{"compound": "the aqueous cleavage of the Si-O bond of Si(OH)3-OSi(OH)3 (a cluster model of SiO2) by HF", "system": "3 further explicit waters, etchant at 1 mol/L, associative path", "method": "r²SCAN-D4/SMD//B3LYP-D4", "remark": "this method missed its lab check; the change with temperature is unreliable", "log10 of the Eyring rate per bond in s⁻¹ (80 °C, 1 mol/L of etchant)": 4.0}
{"compound": "α-quartz SiO2(0001) with 9.7 F per nm²", "system": "etch step (*O)2SiF2 + ClF3(g) → (*O)SiF3 + *OClF2 (ClF3 breaking the Si-O back bond), 1.44 nm² cell", "method": "RPBE//r²SCAN+rVV10", "remark": "r2SCAN+rVV10 missed its lab check on barriers; a lower path may exist; other bonds change too", "reverse barrier [eV]": 0.84}
{"compound": "gaseous ZrCl3Br⁺", "system": "doublet, cation of: bromotrichlorozirconium", "method": "ωB97X-D3(BJ)", "shortest Zr-Cl distance (center to ligand) [Å]": 2.263, "longest Zr-Cl distance (center to ligand) [Å]": 2.355, "Zr-Br distance [Å]": 2.580, "smallest Br-Zr-Cl angle [degrees]": 70, "largest Br-Zr-Cl angle [degrees]": 115, "smallest Cl-Zr-Cl angle [degrees]": 115}
{"compound": "amorphous Al2O3 with 7.2 OH per nm²", "system": "reaction O-[C2H5]* + MoO2Cl2 → O-MoO2Cl* + [C2H5]Cl at a full inhibitor layer of iodoethane (bound by EtI + H* → C2H5* + HI; 4.5 per nm²), 1.11 nm² cell, gas at 10 Pa", "method": "transition-state theory on r²SCAN+rVV10", "remark": "not checked against measurements; from a constrained structure, not a true saddle; one patch of a glass that a learned potential made; the slab has a lower form; with estimated vibrations", "log10 of the prefactor of the reaction from the adsorbed state in s⁻¹ (400 °C)": 13.2, "log10 of the rate constant of the reaction from the adsorbed state in s⁻¹ (400 °C)": 1.8}
{"compound": "the gas-phase ligand exchange MoBr4 + SiH2Cl2 → MoBr3Cl + SiH2BrCl", "method": "r²SCAN-D4//ωB97X-D3(BJ)", "remark": "not checked against measurements", "reaction enthalpy at 298 K [kJ/mol]": 11.9}
{"compound": "gaseous PBr2", "system": "name: phosphorus dibromide", "method": "B2GP-PLYP-D3(BJ)//ωB97X-D3(BJ)", "remark": "not checked against measurements", "vertical ionization energy [eV]": 8.51, "adiabatic ionization energy [eV]": 8.40, "vertical electron affinity [eV]": 1.52, "adiabatic electron affinity [eV]": 1.75, "anion vertical detachment energy [eV]": 1.86}
{"compound": "reactant complex of the gas-phase reaction HfCp2Cl2 + B(OH)(OSiH3)2 → Hf(OB(OSiH3)2)Cp2Cl + HCl", "system": "singlet; second reactant: a molecular model of boron's hydroxyl; surface modeled: silica", "method": "r²SCAN-D4//ωB97X-D3(BJ)", "remark": "not checked against measurements", "enthalpy at 298 K relative to the separated reactants [kJ/mol]": -28.9}
{"compound": "amorphous multicomponent oxide with In, Ga and Zn cations in a mole ratio of 1:1:2", "system": "O atom (bonded to 2 In, 1 Ga and 1 Zn; 3.76 Å from the defect) at interstitial H (charge -1; as H on metal; nearest metals Zn at 1.8 Å, In at 1.9 Å, Zn at 2.9 Å, Ga at 3.0 Å and Zn at 3.2 Å)", "method": "LAK on r²SCAN geometries", "remark": "such values missed their lab check; a learned potential made the glass; usually not the lowest form at this charge", "quadrupole coupling C_Q of ¹⁷O [MHz]": 2.76}
{"compound": "the reaction 1/2 Co2(CO)8(g) + 2 SiH4(g) → CoSi2(s) + 4 CO(g) + 4 H2(g)", "method": "RPBE//rev-vdW-DF2", "remark": "this method missed its lab check, putting depositions too far uphill", "electronic reaction energy [eV]": 1.40, "reaction free energy with each gas at 1 bar (200 °C) [eV]": -2.27, "reaction free energy with each gas at 1 bar (300 °C) [eV]": -2.96, "reaction free energy with each gas at 1 bar (400 °C) [eV]": -3.65}
{"compound": "HfO₂ glass", "system": "one H2 molecule, most stable site in a single supercell, center 2.1 Å from the nearest unperturbed host atom, shortest guest–host distance d(H–O) = 1.97 Å", "method": "r²SCAN+rVV10", "remark": "not checked against measurements; a learned potential made the glass; for the intact gas, which may also react with the glass", "solution energy (from the free gas, negative if bound) [eV]": 0.36, "zero-point correction to the solution energy [eV]": 0.17}
{"compound": "nickel impurity at the (11-21)[1-100] symmetric tilt boundary in hexagonal close-packed ruthenium", "system": "one solute per 0.84 nm² of boundary area", "method": "RPBE", "remark": "only its sign in r2SCAN was checked against measurements", "Rice-Wang change in the work of separation per solute atom (negative if embrittling) (solute at its most stable site on either fracture surface) [eV]": -0.48}
{"compound": "disordered RuO2 layer on Ru(0001), with 3.8 OH per nm² (a model of ruthenium's native oxide)", "system": "reaction TiCl4 → TiCl3* + Cl*, 1.57 nm² cell, gas at 10 Pa", "method": "transition-state theory on optB88-vdW//r²SCAN+rVV10", "remark": "r2SCAN+rVV10 missed its lab check on sticking probabilities; a lower path may exist; a structure isn't fully relaxed; its electronic state is in doubt; one patch of a glass that a learned potential made; the product can fall back, so it assumes a further step that takes 1 s; the reference surface relaxed to a lower form", "log10 of the net rate per site in s⁻¹, ignoring competing reactions (150 °C)": -8.0, "log10 of the net rate per site in s⁻¹, ignoring competing reactions (250 °C)": -6.4, "log10 of the net rate per site in s⁻¹, ignoring competing reactions (350 °C)": -5.4, "log10 of the net rate per site in s⁻¹, ignoring competing reactions (450 °C)": -4.6}
{"compound": "MgO (magnesium oxide)", "system": "S_O, energetically preferred configuration in each charge state", "method": "HSE06", "remark": "not checked against measurements", "transition level above valence band (+2/+1) [eV]": 0.46, "pressure coefficient of the transition level's height above the valence band (+2/+1) [meV/GPa]": -32, "pressure coefficient of the transition level's depth below the conduction band (+2/+1) [meV/GPa]": 96}
{"compound": "Si(100)-(2×1) surface with one NH₂ and one H per dimer (all NH₂ on the same side of the dimer row)", "system": "etch step (*Si)2(*SiH)Si(NH2) + HF(g) + HF(g) → (*Si)2(*SiH)SiF + HF(g) + NH3(g) (HF replacing NH2, with a second HF as the proton's relay), in-plane cell area of 1.18 nm²", "method": "r²SCAN+rVV10", "remark": "the saddle covers only a later part of the step; so low a frequency is only rough", "lower bound on the transition state's imaginary frequency [cm-1]": 131}
{"compound": "CrB-type vanadium monoboride", "method": "optB88-vdW//rev-vdW-DF2", "remark": "not checked against measurements", "energy of formation [eV/atom]": -0.81, "observed": "formation enthalpy -0.718 eV/atom (298 K)"}
{"compound": "gaseous OsMe", "system": "name: methylosmium", "method": "PBE0-D3(BJ)//ωB97X-D3(BJ)", "remark": "not checked against measurements; a ground state's spin is unsure", "adiabatic electron affinity [eV]": 1.03, "anion vertical detachment energy [eV]": 1.07}
{"compound": "the reaction Ta(NH)I3* → Ta(HI)NI2* on N-terminated ε-TaN(10-11)", "method": "harmonic transition-state theory on optB88-vdW//rev-vdW-DF2", "remark": "the same calculation in rev-vdW-DF2 missed its lab check on barriers; only an estimate, as no saddle converged; a reactant or product has no intact minimum", "log10 of the backward rate constant in s⁻¹ (300 °C)": 12.0}
{"compound": "gas-phase electron-impact dissociative ionization SbCl₂I + e⁻ → Cl⁺ + SbClI + 2e⁻", "method": "ωB97M-V//ωB97X-D3(BJ)", "remark": "not checked against measurements", "thermochemical threshold energy at 0 K [eV]": 16.24}
{"compound": "amorphous Si₃N₄ film surface with NH₂ and NH site densities of 4.3 and 4.3 nm⁻², respectively", "system": "reaction Mo(CO)6 → Mo(CO)5* + CO at a full inhibitor layer of HCOOH (bound by HCOOH + NH2* → CHO2* + NH3; 4.3 per nm²), less one molecule per cell,, surface cell area 1.16 nm², p = 10 Pa", "method": "transition-state theory on ωB97M-V//r²SCAN+rVV10", "remark": "not checked against measurements; its edge-sharing tetrahedra may be unusually reactive; one patch of a glass that a learned potential made; the slab has a lower form; with estimated vibrations", "log10 of the net rate per site in s⁻¹, ignoring competing reactions (150 °C)": -8.4, "log10 of the net rate per site in s⁻¹, ignoring competing reactions (250 °C)": -6.7, "log10 of the net rate per site in s⁻¹, ignoring competing reactions (350 °C)": -5.6}
{"compound": "gaseous NbI4", "system": "name: niobium tetraiodide", "method": "r²SCAN-D4//ωB97X-D3(BJ)", "remark": "not checked against measurements; probably a little low, as the bonds to iodine come out too short", "vertical electron affinity [eV]": 2.48, "anion vertical detachment energy [eV]": 2.84}
{"compound": "InGaZnO₄ in the amorphous phase", "system": "Ga atom (bonded to 4 O; 3.67 Å from the defect) at interstitial H (charge -1; as a hydroxyl; nearest metals Zn at 2.4 Å, Zn at 2.5 Å, In at 2.6 Å, Zn at 3.0 Å and Ga at 3.4 Å)", "method": "LAK on r²SCAN geometries", "remark": "such values missed their lab check; a learned potential made the glass; metals trap two of the electrons, and in HSE06 such forms are almost never as stable as charge +1", "quadrupole coupling C_Q of ⁷¹Ga [MHz]": -17.2}
{"compound": "HfO₂ with the monoclinic P21/c structure and dual cation substitution by Lu (3.12%) and Nb (3.12%)", "system": "0 GPa, Hf₃₀LuNbO₆₄ quasirandom supercell, single configuration", "method": "r²SCAN+rVV10", "mean Born effective charge of Lu [e]": 3.85, "mean Born effective charge of Hf [e]": 5.15, "mean Born effective charge of Nb [e]": 6.12, "mean Born effective charge of O [e]": -2.57}
{"compound": "gaseous CuCp2", "system": "name: bis(cyclopentadienyl)copper", "method": "ωB97M-V//ωB97X-D3(BJ)", "remark": "not checked against measurements; the double hybrid and the other functionals disagree", "adiabatic electron affinity (the anion is rearranged) [eV]": 2.18}
{"compound": "pristine W(110)", "system": "reaction SiH(NMe2)3 → SiH(NMe2)2* + NMe2* (SiH(NMe2)3 = tris(dimethylamino)silane), supercell area of 1.13 nm²", "method": "optB88-vdW//r²SCAN+rVV10", "remark": "not checked against measurements", "reaction energy (from the separated reactants to the adsorbed products) [eV]": -2.86}